DFT results

Formula, Space group, System, Functional, Remark, Result
Ta3VRh2, Fmm2, -, PBEsol, -, N(E) within ~0.2 eV of EF 0.821 states/eV per atom
In5C3N, P63mc, -, PBEsol, -, bulk modulus 111 GPa
CuWO3F2, P21/m, pressurized to 16 GPa, HSE06, -, maximum local spin moment 0.802 μB
YSeF, P63/mmc, on the lattice of YSF, HSE06, -, calculated min. direct gap 3.868 eV
RuPt2AgCu4, R-3m, -, r²SCAN, -, magnetic moment per atom 0.29 Bohr magnetons per atom
Pt2Pb3, P-3m1, -, HSE06, -, bulk modulus 77 GPa
InAl2B2As5, C2, "Cm ordered phase, 53% dissimilar pairs", PBEsol, -, mean atomic volume 19.6 Å³/atom
Au2CuIn, Pmmn, -, HISS, -, calculated bandgap energy 0.00 eV
Cs2RbTaS2Se2, Ccc2, -, HSE06, -, energy relative to the Fmm2 ordering -7.731 meV atom⁻¹
cubic perovskite CsCdF3, Pm-3m, -, HSE06, -, onset energy of strong light absorption (abs. coeff. 10/μm) 7.378 eV; optical reflectance for 589 nm light 4.182 %; refractive index n (λ = 589 nm) 1.514; extinction coefficient at 589 nm 0.000; refractive index n (λ = 193 nm) 1.714; extinction coefficient at 193 nm 0.006
C4H5BrClN3, P-1, "+4.5% biaxial strain in the (001) plane, other dimensions held", r²SCAN+rVV10, -, E(ε) − E(0) 3.992 meV atom⁻¹; average in-plane stress (σxx + σyy)/2 (tensile > 0) 0.975 GPa
Sc4SeS3, Cmmm, -, M11-L, -, N(E) within ~0.2 eV of EF 0.589 states/eV per atom
elpasolite-type Cs2KBiBr6, -, -, PBEsol, doubtful, reciprocal of the direction-averaged inverse hole effective mass 1.645 mₑ
LaSc6InN8, C2/m, -, PBE0, -, calculated min. direct gap 1.380 eV
Sb3GaS4Te2, Cm, -, rMS-RPBEl, doubtful: it includes the strain energy of another functional's geometry, enthalpy of formation -0.07 eV per atom
WMo2VSe8, P3m1, -, HSE06+D3(BJ), -, maximum local spin moment 1.160 μB
SnPtSSe3, Cm, -, PET-OMAD-S+D3(BJ) (machine-learned potential), doubtful: it relaxed to a cell whose proportions differ from the given one's by over 8%, enthalpy of formation -0.43 eV per atom
FePtSe4, P21/c, -, PBEsol, doubtful, average distance from the Pt site to its 6 nearest neighbors 2.539 angstrom
TaV3Au8, Immm, -, SevenNet-0 (machine-learned potential), -, mean atomic volume 17.5 Å³/atom
WPd7, I4/mmm, pressurized to 1.5 GPa, r²SCAN, -, N(E) within ~0.2 eV of EF 0.691 states/eV per atom
CuSbAs2, I-42d, -3% biaxial strain in the (001) plane, PBEsol, -, mean atomic volume 23.3 Å³/atom
Co3AgAl4, Im-3m, -, WC, -, N(E) within ~0.2 eV of EF 0.508 states/eV per atom; spin polarization near EF 21.16 %; maximum local spin moment 0.387 μB
Ir3Co4Rh, P4mm, -, SevenNet-0 (machine-learned potential), -, mean atomic volume 12.6 Å³/atom
Pd2Cu3In2, C2/m, -, LDA, -, N(E) within ~0.2 eV of EF 0.296 states/eV per atom